Simulation summary

formula, space group, experiment, theory, result
Zr₄NiSn, P4/mcc, -, r²SCAN, field gradient Vzz (Zr) 6.09 ×10²¹ V/m²; field gradient's asymmetry (Zr) 0.37; quadrupole coupling size (Zr) 25.9 MHz; highest NQR line (Zr) 7.58 MHz; field gradient Vzz (Ni) 4.22 ×10²¹ V/m²; field gradient's asymmetry (Ni) 0.00
HfSe₃, P2₁/m, "optical gap 1.02 eV (ZrSe3 type, diffuse reflectance spectroscopy)", HSE06, calculated band gap 0.9 eV
KCu₂TeCl₈, P1̄, -, r2SCAN+U+rVV10, calculated band gap 0.3 eV
SrCoI₄, I4₁/amd, -, r2SCAN+U+rVV10, mean Bader charge (Sr) 1.57 e; mean Bader charge (Co) 0.91 e; mean Bader charge (I) -0.62 e
Mg₃Zn₃Ga₈, Immm, -, r²SCAN, colour CIELAB (L*) 90; colour CIELAB (a*) 0.00; colour CIELAB (b*) -1; colour CIELAB (C*) 1
Rh₅Zn₂Sn, I4/mmm, -, r²SCAN, "electrons per atom (filled shells, Rh 4d) 8.4; band centre from the Fermi level (filled shells, Rh 4d) -2.33 eV; electrons per atom (filled shells, Zn 3d) 10; band centre from the Fermi level (filled shells, Zn 3d) -6.91 eV; electrons per atom (filled shells, Sn 5s) 1.3; band centre from the Fermi level (filled shells, Sn 5s) -8.27 eV"
Ba₂₄Sr₅, Cm, -, r²SCAN, magnetisation 0.036 T; spin polarisation at Fermi level 5 %
Ni5AuZn6, Cmmm, -, r²SCAN, states at the Fermi level per eV per atom of its element (Ni 3d) 0.31; states at the Fermi level per eV per atom of its element (Au 5d) 0.041; states at the Fermi level per eV per atom of its element (Zn 3d) 0.008
C₁₀H₁₀CuN₂O₆P₂, P1̄, -, r2SCAN+rVV10, electron density of states mass 7.4 m_e; effective density of conduction states at 300 K 5.1e+20 per cm³; distance to the next conduction band of its spin 0.01 eV; distance to the conduction bottom of the other spin 1.18 eV; hole mass 17 m_e; hole density of states mass 6.7 m_e
Mg2Pt4Cu2B, I4/mmm, -, r²SCAN, mean interband ε2 from 800 to 2500 nm 32
Ca3N2, Ia-3, -, r2SCAN shifted to the HSE06 gap, refractive index at long wavelengths 2.28; electronic permittivity 5.19; refractive index at 589 nm 2.48; onset of direct absorption at 1 per μm 2.62 eV; calculated onset above band gap 0.57 eV; onset of direct absorption at 10 per μm 3.34 eV
InNbS₂, P6̄m2, -, r²SCAN, field gradient Vzz (In) 7.73 ×10²¹ V/m²; field gradient's asymmetry (In) 0.00; quadrupole coupling size (In) 144 MHz; highest NQR line (In) 24.1 MHz; field gradient Vzz (Nb) -3.74 ×10²¹ V/m²; field gradient's asymmetry (Nb) 0.00
Ta₃Pt₂N, P4₁32, -, r²SCAN, colour CIELAB (L*) 77; colour CIELAB (a*) 3; colour CIELAB (b*) 0.00; colour CIELAB (C*) 3
Mg₂Rh₄Pt₂B, I4/mmm, -, r²SCAN, elastic constant (C11) 323 GPa; elastic constant (C12) 124 GPa; elastic constant (C13) 158 GPa; elastic constant (C33) 303 GPa; elastic constant (C44) 91.5 GPa; elastic constant (C66) 76.9 GPa
SnCl4·3H2O, P21/c, -, r2SCAN+rVV10, electron density of states mass 0.89 m_e; effective density of conduction states at 300 K 2.1e+19 per cm³; distance to the next conduction band 0.24 eV; hole mass 33 m_e; hole density of states mass 22 m_e; effective density of valence states at 300 K 2.7e+21 per cm³
NiCrO(PO₄), C2/c, -, r2SCAN+U, site moments (Ni) -1.69 μB; site moments (Cr) 2.44 μB